Simulation summary

formula & space group & functional & mean atomic volume [Å3/atom] \\
\hline
Ni6ZnP & R-3m & r²SCAN & 10.8 \\
SrPd2SnBi & P4/nmm & r²SCAN & 24.2 \\
VFePt2 & P4/mmm & r²SCAN & 13.9 \\
YZr2Nb & P4/mmm & r²SCAN & 24.1 \\
Ca3HoSb3 & Cc & r2SCAN+rVV10 & 29.1 \\
Ca3Pd4Sn4 & I-43m & r²SCAN & 24.2 \\
RbIBr4 & C2/c & r2SCAN+rVV10 & 35.4 \\
Sc3Zn2Ga3 & Cmcm & r²SCAN & 18.0 \\